[r2SCAN+SOC] In3Ir (1 1 0) surface (Pnma), film thickness 8.3 Å (remark: doubtful: it includes the strain energy of another functional's geometry): specific surface energy = 0.89 J m⁻²
[DFT (PBEsol)] TaNO (I41md), (100) surface, 7.8 Å film: specific surface energy = 0.99 J m⁻²
[DFT (PBEsol)] Ga2Au4Y3 (1 1 0) surface (C2/m), film thickness 8.2 Å: specific surface energy = 1.45 J m⁻²
[DFT (LDA)] Rh5Fe4Mg (1 1 0) surface (P4/mmm), film thickness 8.4 Å (remark: doubtful: it includes the strain energy of another functional's geometry): specific surface energy = 2.48 J m⁻²